DFT results

* cubic Y3MgC (Pm-3m): r2SCAN-L enthalpy of formation -0.3 eV/atom
* rhombohedral BiAlScLiO6 (R3): RPA@r2SCAN enthalpy of formation -2.4 eV/atom
* rhombohedral ZrSnCl6 (R-3): r²SCAN enthalpy of formation -1.7 eV/atom
* tetragonal GaCu2Mg (P4/mmm), +3.6% [100]/[001] shear strain: r2SCAN-L density of states N(E) averaged over approximately EF ± 0.2 eV 0.276 states/eV per atom, mean carrier speed at the Fermi energy 10.61 10⁵ m/s, E(ε) − E(0) 3.597 meV/atom, stress in shear 2.148 GPa
* RhAl (R-3m): GGA-PBEsol C33 373.7 GPa, C44 107.6 GPa, νH 0.276, vL (polycrystal) 6.652 km s⁻¹, S-wave velocity of the polycrystalline material 3.700 km s⁻¹, θD from elastic constants 520.0 K
* SrO2 (Cmcm), +2% biaxial strain in the (001) plane: HSE computed Eg^dir 4.656 eV
* tetragonal GaPt2Zr2As (I-42d): PET-OMat-S (machine-learned potential) (remark: without LO-TO splitting) top zone-centre optical mode 232 cm⁻¹
* orthorhombic VTaC2 (Pmmn): r²SCAN bulk modulus 315 GPa
* rhombohedral Cr3N2 (R-3m): PET-OMat-S (machine-learned potential) enthalpy of formation -0.3 eV/atom
* Tl2H2I3Br (Fmm2), -0.5% biaxial strain in the (001) plane: HISS (remark: without LO-TO splitting) top zone-centre optical mode 1818 cm⁻¹
* orthorhombic Al3PtRhRu (Amm2): r2SCAN+SOC (remark: doubtful: it includes the strain energy of another functional's geometry) enthalpy of formation -1.0 eV/atom
* BaCa3S4 (P4/mmm): HSE (remark: without LO-TO splitting) top zone-centre optical mode 294 cm⁻¹
* monoclinic NiCu2SiO4 (P2/m), +1.6% strain along the [001] axis, no transverse cell relaxation: LAK net magnetic moment μ 0.2 μB/atom
* half-Heusler IrZrSb, biaxial ε∥ = -3.6%, (001) plane: r²SCAN theoretical density 11.03 g cm⁻³, mean distance to the closest neighbouring atom 2.709 Å, shortest bond length from Sb to its first coordination sphere 2.709 Å, largest Sb–ligand distance in the first coordination shell 2.709 Å, lattice strain Δd/d0 of the (001) planes 3.468 %
* cubic AlTi3C (Pm-3m): r²SCAN mean atomic volume 14 Å^3/atom
* Sn2TeSe6 (C2/m): r²SCAN computed VBM–CBM gap 0.3 eV
* tetragonal ordered Sc0.5In0.5N (P4/nmm): r²SCAN computed Eg^dir 1.014 eV
* hexagonal Sr3Na3P2Sb (P-62m): DD-RSH-CAM computed Eg^dir 1.557 eV
* tetragonal Zn2Ta (I4/mmm): HSE S-wave velocity of the polycrystalline material 2.529 km s⁻¹, θD from elastic constants 336.9 K
* ω-titanium, uniaxially strained by -1.5% along [0001]: PET-MAD-S 1.6 (machine-learned potential) (remark: without LO-TO splitting) top zone-centre optical mode 223 cm⁻¹
* MgTl2O2 (R-3m): rev-vdW-DF2 lowest q = 0 optical phonon frequency ν_opt (minus sign if imaginary) 35.07 cm⁻¹, average κL at 300 K 3.067 W/(m K), κph(300 K) perpendicular to the c axis 4.063 W/(m K), c-axis κ_lat at 300 K 1.074 W/(m K), κl,avg (300 K, no isotope scattering) 3.074 W/(m K)
* KInO2 (P63/mmc): GGA-PBEsol bulk modulus 96 GPa
* tetragonal Ga2InSb3 (I-4m2), under 2 GPa: r²SCAN (remark: without LO-TO splitting) top zone-centre optical mode 224 cm⁻¹
* orthorhombic Cu4CdSrO6 (Pmm2), ε_biax = +3.6% in the (001) plane, all other strains zero: GGA-PBEsol lowest q = 0 optical phonon frequency ν_opt (minus sign if imaginary) 51.42 cm⁻¹